compound  system  functional  remark  result
bare copper(111)  reaction Ta(NMe2)5 → Ta(NMe2)4* + NMe2* (Ta(NMe2)5 = pentakis(dimethylamido)tantalum) at a full inhibitor layer of acetic acid (bound by AcOH → C2H3O2* + ½ H2; 6.7 per nm²), 1.48 nm² cell, gas at 10 Pa  transition-state theory on r²SCAN+rVV10  not checked against measurements; a product has no bond to the surface, and might desorb; a surface atom is drawn up, over an unknown barrier; from a constrained structure, not a true saddle; the inhibitors move aside, over an unknown barrier; the product can fall back, so it assumes a further step that takes 1 s; with estimated vibrations  log10(net TOF / s⁻¹) at 150 °C, without competing reactions -39.0; log10(net TOF / s⁻¹) at 250 °C, without competing reactions -34.5; log10(net TOF / s⁻¹) at 350 °C, without competing reactions -31.3
a-InGaZnO<sub>4</sub> (cooling rate 3 K/ps)  O atom (bonded to 2 Ga and 2 Zn; 2.34 Å from the defect) at an O vacancy (charge 0; the missing O was bonded to 1 Ga and 2 Zn; nearest metals Ga at 1.4 Å, Zn at 1.8 Å, Zn at 1.9 Å, Ga at 2.9 Å and Ga at 3.0 Å)  r²SCAN  not checked against measurements; a learned potential made the glass; with the core hole its sign may differ  initial-state chemical shift of the O 1s binding energy from its mean in the defect-free film 0.87 eV; initial-state O 1s core-level binding energy shift relative to the same atom in the defect-free structure 0.15 eV
α-cristobalite SiO<sub>2</sub>(101) with 4.9 single Si-OH groups per nm²  reaction O-H* + AlMe2Cl → O-AlMeCl* + CH4 (first ligand exchange), 1.63 nm² cell  r²SCAN+rVV10  -  net charge of the reacting O atom from Bader analysis of the transition state -1.58 e; net charge of the reacting H atom from Bader analysis of the transition state 0.52 e; net charge of the reacting Al atom from Bader analysis of the transition state 2.45 e; net charge of the reacting C atom from Bader analysis of the transition state -0.72 e
Mg_Ga defect near the interface between amorphous Al<sub>2</sub>O<sub>3</sub> and the amorphous InGaZnO<sub>4</sub> beneath it  2.3 Å into the amorphous InGaZnO4 from interface 1  HSE  one site in one model; includes a wider rearrangement of the stack; this method missed its lab check  (+1/-1) charge transition level above the VBM of amorphous InGaZnO<sub>4</sub> 1.61 eV
W substituting for Ir at the Σ5 (310)[001] symmetric tilt grain boundary in CsCl-type IrAl  one solute atom per 0.85 nm²  r²SCAN  not checked against measurements  solute-induced change in the work of separation per solute atom in the Rice-Wang model, solute staying where cleavage leaves it (negative = embrittling) 1.37 eV; ΔW<sub>sep</sub> (solute at its as-cleaved surface site) 0.26 J m⁻²; free surface segregation energy E<sub>seg</sub> (bulk IrAl substitutional reference, solute not moved from its as-cleaved site, exothermic negative) 0.83 eV
monoclinic HfO<sub>2</sub>  hafnium self-interstitial, net spin 0 μB at charge 0 and 1 μB at charge -1  HSE  -  ΔQ in the one-dimensional configuration coordinate diagram (0/-1) 5.56 amu^½ Å; largest single-atom relaxation between charge states 0 and -1 0.34 Å
amorphous In-Ga-Zn oxide (In:Ga:Zn = 2:1:1)  Ga atom (bonded to 4 O; 2.51 Å from the defect) at interstitial H (charge +1; as a hydroxyl; nearest metals Ga at 2.5 Å, In at 2.6 Å, In at 2.6 Å, Zn at 2.8 Å and In at 2.9 Å)  r²SCAN  not checked against measurements; a learned potential made the glass; without the cell's charged background, about 0.2 eV higher per unit of positive charge; with the core hole its sign may differ  initial-state chemical shift of the Ga 1s binding energy from its mean in the defect-free film 0.34 eV; initial-state Ga 1s core-level binding energy shift relative to the same atom in the defect-free structure 0.28 eV
gaseous CrOCl  name: chlorooxochromium  ωB97M-V without VV10//ωB97X-D3(BJ)  -  μ 2.31 D
elementary step CCHCCCH(C)O* + * → CCHCC* + CCHO* on Ru(10-15)  -  rev-vdW-DF2  this method missed its lab check  activation barrier relative to the adsorbed reactant 0.49 eV
rhodium (211) surface with adsorbed CN  1.07 nm² cell  rev-vdW-DF2  the surface itself rearranges; may be far too high, as forms that rebuild the surface were set aside  adlayer formation energy per adsorbate at 12.2 nm⁻², from CH<sub>4</sub>(g), NH<sub>3</sub>(g) and H<sub>2</sub>(g) 2.68 eV
AlN(10-10) with one OH on each surface Al atom and one H on each surface N atom  Cl atom (bonded to Hf; one of 4 alike) of intact adsorbed HfCl4, coverage 1.08 per nm²  HSE06 ΔSCF on r²SCAN+rVV10 geometries  not checked against measurements; the surface is metastable, as it has a lower form  ΔBE(Cl 2p3/2) vs. Cl bonded to Hf in HfCl<sub>4</sub>(g) -2.96 eV
fluorinated α-Al<sub>2</sub>O<sub>3</sub>(0001) (15.3 bridging F/nm²) with adsorbed CO<sub>2</sub>  coverage 0.73 per nm², intact  r²SCAN+rVV10  -  d<sub>min</sub>(C_ads···F_surf), nonbonded 2.84 Å; largest change in C-O bond length on adsorption 0.001 Å